crystal, system, theory, lowest zone-centre optic mode frequency (negative when imaginary) [1/cm]
Heusler ZrPd2Al, +3% biaxial strain in the (001) plane, WC, 63.54